Simulation summary

## neodymium gallium borate (NdGa3(BO3)4) (R32), F_{O} defect, site 9e at 0.85 0 0.5, in the growth that favours it most
r2SCAN with HSE06 band edges results
remark: further charges may be stable
defect formation energy at the valence band maximum (q = +1): -2.42 eV
defect formation energy at the valence band maximum (q = 0): 3.41 eV
defect formation energy at the valence band maximum (q = -1): 7.82 eV

## ZnInAsTe (R3m), V_{Te} defect
HSE06 hybrid DFT results
remark: further charges may be stable
(2+/0) charge transition level above the VBM: 0.76 eV
(2+/0) charge transition level below the CBM: 0.26 eV

## Cu2FeSnSe4 (I-42m)
r2SCAN meta-GGA results
magnetization M: 0.0 μ_B/atom

## C20H14O2 (P-1), F on O's site
DD-RSH-CAM results
remark: further charges may be stable
(+/0) charge transition level above the VBM: 2.06 eV
donor ionization energy (+/0): 2.89 eV

## La2NiRhZn4 (Amm2), (010) surface, La2NiRhZn4-terminated, with La2NiRhZn4 beneath
r2SCAN meta-GGA results
perpendicular relaxation of the outermost rhodium atoms away from the slab's central plane: -0.14 Å
perpendicular relaxation of the outermost lanthanum atoms away from the slab's central plane: -0.04 Å
perpendicular relaxation of the outermost nickel atoms away from the slab's central plane: -0.21 Å

## PrZnSbO (P4/nmm), (001) surface, terminated by half a plane of Zn, with Sb beneath
r2SCAN meta-GGA results
specific surface energy: 0.9 J/m²

## Ge2TeSe (R3m), Ga_{Ge} defect, site 3a at 0 0 0.17
HSE06 hybrid DFT results
acceptor ionization energy (0/-): 0.01 eV
(0/-) charge transition level below the CBM: 0.44 eV

## monoclinic hafnium(IV) oxide (P21/c), C_{O}-V_{O}
r2SCAN meta-GGA results
remark: C_O–v_O(+8) may not be converged; the host may rearrange around C_O(+6); C_O(+6) may not be converged
binding energy E_b (C_{O} (q = +6) + V_{O} (q = +2) → (C_{O}-V_{O}) (q = +8), positive if bound): -2.30 eV